crystal & space group & system & theory & remark & result \\
\hline
Al (aluminum) & - & -2.4% uniaxial strain along [111] & PBEsol & doubtful: the k-mesh, or the interpolation on it, may be too coarse & elastic strain energy 3.938 meV atom⁻¹; uniaxial stress σ (positive in tension) -3.812 GPa \\
cubic calcium metasilicate perovskite & #221 & +3% biaxial strain in the (110) plane & PBEsol & - & elastic strain energy 25.62 meV atom⁻¹; mean in-plane normal stress in the tension-positive convention 14.24 GPa \\
V$_{3}$Cr$_{2}$W$_{7}$ & #71 & +1.2% biaxial strain in the (100) plane & PET-OMAD-S (machine-learned potential) & - & elastic strain energy 4.567 meV atom⁻¹; mean in-plane normal stress in the tension-positive convention 4.233 GPa \\
ordered In$_{0.8}$Ga$_{0.2}$As$_{0.6}$Sb$_{0.4}$ & #160 & +1% biaxial strain in the (11-20) plane & PET-OMAD-S (machine-learned potential) & - & elastic strain energy 1.694 meV atom⁻¹; mean in-plane normal stress in the tension-positive convention 0.903 GPa \\
L12 Pd3Sn & Pm-3m & +1% biaxial strain in the (110) plane & PBEsol & - & elastic strain energy 2.482 meV atom⁻¹; mean in-plane normal stress in the tension-positive convention 2.633 GPa \\
In$_{4}$BiSb$_{2}$Se & #121 & -1% biaxial strain in the (100) plane & PET-OMAD-S (machine-learned potential) & - & elastic strain energy 1.149 meV atom⁻¹; mean in-plane normal stress in the tension-positive convention -0.505 GPa \\
SrCaAuSb & #216 & +0.75% uniaxial strain along [100] & PET-OMAD-S (machine-learned potential) & - & elastic strain energy 0.257 meV atom⁻¹; uniaxial stress σ (positive in tension) 0.391 GPa \\
ordered AlAs$_{0.25}$Sb$_{0.75}$ & #156 & +3% uniaxial strain along [0001], other dimensions held & r²SCAN & - & elastic strain energy 9.598 meV atom⁻¹; uniaxial stress σ (positive in tension) 3.596 GPa \\
Ag$_{2}$AsS$_{3}$ & #44 & -1.5% biaxial strain in the (100) plane & LDA & - & elastic strain energy 2.975 meV atom⁻¹; mean in-plane normal stress in the tension-positive convention -1.450 GPa \\
K$_{3}$Zn$_{2}$F$_{7}$ & #139 & +2.4% biaxial strain in the (100) plane, other dimensions held & PBEsol & - & elastic strain energy 6.458 meV atom⁻¹; mean in-plane normal stress in the tension-positive convention 2.729 GPa \\
Ta$_{2}$O$_{5}$ (tantalum pentoxide) & #59 & +3% uniaxial strain along [010] & PET-OMAD-S (machine-learned potential) & doubtful & elastic strain energy 9.226 meV atom⁻¹; uniaxial stress σ (positive in tension) 7.095 GPa \\
TiSn3S3Se5 & P3m1 & +0.8% uniaxial strain along [1-100] & r²SCAN+D3(BJ) & doubtful & elastic strain energy 0.548 meV atom⁻¹; uniaxial stress σ (positive in tension) 0.890 GPa \\